GeBi2Te4 (space group #166), antimony at the tellurium position (3-fold site), 1 in 16; DFT-LDA (remark: doubtful: it includes the strain energy of another functional's geometry); substitution energy: 0.61 eV
alpha-cristobalite SiO2 (space group #92), gallium at the silicon position, 1 in 8; DFT-LDA (remark: doubtful); substitution energy: 6.00 eV
InGa3S4 (space group #156), iodine at the sulfur position (site 3 of 4), 1 in 16; SevenNet-l3i5+D3(BJ) (machine-learned potential); substitution energy: 0.27 eV
Mg2ZnO3 (space group #10), lithium at the zinc position, 1 in 8; r²SCAN; substitution energy: 0.33 eV
WGe2 (space group #139), gallium at the germanium position, 1 in 18; GGA-PBE; substitution energy: -0.22 eV
TaMoS4 (space group #187), gallium at the molybdenum position, 1 in 4; optB88-vdW (remark: doubtful: it includes the strain energy of another functional's geometry); substitution energy: 4.18 eV
As2Te3, sulfur at the arsenic position (6-fold site) in a sheet, 1 in 12; GGA-PBEsol (remark: doubtful); substitution energy: 1.16 eV
PbF2 (space group #71), bismuth at the lead position, under +1.6% of biaxial strain in the (110) plane, 1 in 8; GGA-PBEsol; substitution energy: 2.31 eV
Sn2GeSi (space group #156), indium at the germanium position (site 2 of 2), 1 in 8; GGA-PBEsol; substitution energy: 0.39 eV
Os (space group P63/mmc), Ag substituting for Os, 1 in 36; GGA-PBE; substitution energy: 2.29 eV
Pb4SnSe5 (space group #12), gold at the lead position (site 1 of 2), 1 in 12; r²SCAN+SOC (remark: doubtful: it includes the strain energy of another functional's geometry); substitution energy: 1.80 eV
Y2GaAlN4 (space group P2/m), Ti substituting for Ga, 1 in 4; GGA-PBE (remark: doubtful: it includes the strain energy of another functional's geometry); substitution energy: -3.07 eV